AgAu2InSb2 (space group P-4m2), neutral Sb vacancy (site 2 of 2), 24-atom cell; r²SCAN; density of states within about 0.4 eV of the Fermi level 0.348 states/eV per atom
Zr₂MnZn (space group #123), neutral Zr-on-Zn antisite, 32-atom supercell; r²SCAN+SOC; density of states within about 0.4 eV of the Fermi level 0.863 states/eV per atom
Ta₄NbMo₂C₇ (space group #8); PBEsol; density of states within about 0.4 eV of the Fermi level 0.392 states/eV per atom
In₃O₄ (space group #141), substitutional Zn impurity at the In site (4-fold site), 1 out of 12; r²SCAN; density of states within about 0.4 eV of the Fermi level 0.124 states/eV per atom
Ta2VW3 (space group P4/mmm), neutral V-on-Ta antisite, 24-atom cell; PBEsol; density of states within about 0.4 eV of the Fermi level 0.794 states/eV per atom
HfNb7C6Si2 (space group P3m1), W substituting for Nb (site 5 of 7), 3.57% W; r²SCAN+SOC (remark: doubtful: a reported test of magnetic order or of stability may not show what is said of it); density of states within about 0.4 eV of the Fermi level 0.372 states/eV per atom
Sr₂Pd₆Ge₃ (space group #157), substitutional Zr impurity at the Sr site, 1 out of 6; HSE06; density of states within about 0.4 eV of the Fermi level 0.393 states/eV per atom
GaAl₃N₂As₂ (space group #6), neutral N monovacancy (next to 4 Al), 32-atom supercell; r²SCAN; density of states within about 0.4 eV of the Fermi level 0.102 states/eV per atom
Ti₄AgC₃ (space group #194); r²SCAN+rVV10; density of states within about 0.4 eV of the Fermi level 0.427 states/eV per atom
RhBiS₂ (space group #166), neutral Bi-on-S antisite, 28-atom supercell; N12 (remark: doubtful); density of states within about 0.4 eV of the Fermi level 0.392 states/eV per atom
Ti₃FeIr₂ (space group #123); HSE12; density of states within about 0.4 eV of the Fermi level 0.319 states/eV per atom
La₆PSb₅ (space group #12); PBEsol; density of states within about 0.4 eV of the Fermi level 0.226 states/eV per atom
Ca₃Ni₂Ga₃ (space group #2); vdW-DF2; density of states within about 0.4 eV of the Fermi level 0.527 states/eV per atom
CeMo2CSi2 (space group P4/mmm), Al substituting for Si, 1 in 8; HSEsol; density of states within about 0.4 eV of the Fermi level 0.506 states/eV per atom
MgZr2Ti (space group P4/mmm), neutral Zr-on-Ti antisite, 36-atom cell; r²SCAN; density of states within about 0.4 eV of the Fermi level 0.851 states/eV per atom
Ti₁₀Ga₆C (space group #162), substitutional Ge impurity at the Ga site, 1 out of 18; r²SCAN; density of states within about 0.4 eV of the Fermi level 0.835 states/eV per atom
Sr₅Ga₂Sn (space group #69); LDA; density of states within about 0.4 eV of the Fermi level 0.821 states/eV per atom
Fe₄Co₅Ni₇ (space group #10), neutral Fe monovacancy (site 4 of 4), 32-atom supercell; r²SCAN; density of states within about 0.4 eV of the Fermi level 0.712 states/eV per atom; spin polarisation near the Fermi level -62.72 %; net spin moment of the cell 48.2 μB; largest spin moment on one atom 3.099 μB
Sr₃Au₂Sn₂ (space group #12); r²SCAN+SOC; density of states within about 0.4 eV of the Fermi level 0.447 states/eV per atom
Mg14GaSn (space group P-6m2); HSE06; density of states within about 0.4 eV of the Fermi level 0.366 states/eV per atom
La₂Rh₄AlGe₃ (space group #115), neutral Rh-on-Ge antisite (5-fold site), 30-atom supercell; rev-vdW-DF2; density of states within about 0.4 eV of the Fermi level 0.617 states/eV per atom
Ca6Sn2NS (space group Fm-3m); r²SCAN; density of states within about 0.4 eV of the Fermi level 0.474 states/eV per atom
Ta2RhAl3 (space group P63/mmc), Hf substituting for Ta, 1 in 12; vdW-DF3-opt1; density of states within about 0.4 eV of the Fermi level 0.630 states/eV per atom
Zr₂VTe₆, neutral Te monovacancy (next to 3 Zr) in a sheet, 27-atom supercell; TM; density of states within about 0.4 eV of the Fermi level 0.467 states/eV per atom; spin polarisation near the Fermi level 30.56 %; largest spin moment on one atom 1.676 μB
YbH₂O₂Cl (space group #11); HSEsol; density of states within about 0.4 eV of the Fermi level 0.388 states/eV per atom
Zr5TaAsN5 (space group Cm), close pair; PBEsol; density of states within about 0.4 eV of the Fermi level 0.343 states/eV per atom; interaction energy of the pair (negative for attraction) -1.277 eV
CV₂ (space group #164), substitutional Re impurity at the vanadium site, 1 out of 18; HISS; density of states within about 0.4 eV of the Fermi level 0.336 states/eV per atom
MgAu₁₄Al (space group #123); LDA; density of states within about 0.4 eV of the Fermi level 0.315 states/eV per atom
manganese aluminum (space group #221); PBEsol; density of states within about 0.4 eV of the Fermi level 0.981 states/eV per atom; spin polarisation near the Fermi level -76.36 %; largest spin moment on one atom 1.838 μB; vs observed: MnAl (τ, P4/mmm): ordered moment 1.94 μB (for Mn)
Ag₄Cu (space group #139), neutral Ag monovacancy (next to 8 Ag and 4 Cu), 25-atom supercell; BEEF-vdW; density of states within about 0.4 eV of the Fermi level 0.281 states/eV per atom
Ti₃Ir₂Ge₃ (space group #189), substitutional Ga impurity at the Ge site, 1 out of 9; LDA; density of states within about 0.4 eV of the Fermi level 0.640 states/eV per atom
Zr₆AuAg (space group #139), neutral Zr monovacancy (next to 12 Zr), 32-atom supercell; r²SCAN+SOC; density of states within about 0.4 eV of the Fermi level 0.933 states/eV per atom